Calculated properties

compound, functional, remark, energy of the substitutional Ni above the most stable state of Ni there [eV], energy of the pair of substitutional Ni and a vacancy on Rh sites above the most stable state of Ni there [eV]
Ni diffusion in the Rh bulk, RPBE, the same calculation in r2SCAN missed its lab check, 0.00, 1.68